First-principles data

When YZn(110) deposited on Bi2Se3O10(110) is calculated with r2SCAN+rVV10 with HSE06 band edges (remark: this method failed a lab check: a barrier's change between two metals on one substrate), the n-type barrier height is 0.429 eV and the p-type barrier height is 4.26 eV.
When Pm-3m ThRh3(100) on Fm-3m BaO(100) is calculated with r2SCAN+rVV10 (remark: this method failed a lab check: work of separation), the work of separation is 1.56 J/m².
When cubic PbTiO3(100)/rhombohedral LaAlO3(01-12) is calculated with r2SCAN+rVV10, the shortest interatomic distance across the interface is 1.77 Å.
When ZrTe3(001) deposited on GaAs(110) is calculated with r2SCAN+rVV10 with HSE06 band edges (remark: this method failed a lab check: a barrier's change between two metals on one substrate), the n-type barrier height is 1.29 eV and the p-type barrier height is 0.0169 eV.
When LiSi2N3 (P31) is calculated with r2SCAN, the shear modulus is 132 GPa and the Young's modulus E is 315 GPa.
We ran r2SCAN+rVV10 on P63/mmc Hf2S(0001) on P63/mmc BN(0001) (remark: this method failed a lab check: work of separation) and found that its work of separation is 0.775 J/m².
We ran r2SCAN on MgZr3N (Cmcm, No. 63) and found that its density ρ is 5.54 g/cm^3, its decomposition energy (negative if stable) is 33 meV/atom, its cohesive energy (E_coh) is 5.52 eV atom⁻¹ and its DOS at the Fermi level is 0.47 per eV per atom.
When Sb(0001)/t-ZrO2(101) is calculated with r2SCAN+rVV10 (remark: this method failed a lab check: work of separation), the work of separation is 0.357 J/m².
When In0.875Ga0.125As0.4375P0.5625/In0.0625Al0.9375As on InP(001) is calculated with HSE06+SOC, the conduction band offset (In0.0625Al0.9375As relative to In0.875Ga0.125As0.4375P0.5625) is 0.586 eV, the valence band offset (In0.875Ga0.125As0.4375P0.5625 relative to In0.0625Al0.9375As) is 0.135 eV, the theoretical energy gap of In0.875Ga0.125As0.4375P0.5625 is 0.939 eV and the theoretical energy gap of In0.0625Al0.9375As is 1.66 eV.
We ran r2SCAN+rVV10 on CaS(100)/MnTe(10-12) and found that its work of separation is 0.549 J/m², its shortest interatomic distance across the interface is 2.43 Å and its dipole potential step across the interface is -1.08 eV.
We ran r2SCAN+rVV10 on Sr2Ge(100)/CuGaS2(103) and found that its work of separation is 1.60 J/m², its shortest interatomic distance across the interface is 2.25 Å and its dipole potential step across the interface is -3.06 eV.
We ran r2SCAN+rVV10 with HSE06 band edges on P-4m2 AlInP2(112) [zincblende (110)] on Ia-3 Lu2O3(110) and found that its valence band offset (AlInP2 relative to Lu2O3) is 1.67 eV and its conduction band offset (AlInP2 relative to Lu2O3) is -1.86 eV.
We ran r2SCAN on In2TeO6 (P42/mnm, No. 136) and found that its magnetic moment is 0.00 μB per atom.
When o-MgB12C2 is calculated with rev-vdW-DF2, the density ρ is 2.71 g/cm^3 and the decomposition energy (negative if stable) is -41 meV/atom.
When AlF3(0001)/WSe2(0001), lattice match 2 is calculated with r2SCAN+rVV10, the shortest interatomic distance across the interface is 3.09 Å and the dipole potential step across the interface is -0.0644 eV.
We ran r2SCAN+rVV10 on ZnTe(100)/Si(100) and found that its shortest interatomic distance across the interface is 2.32 Å and its dipole potential step across the interface is -0.671 eV.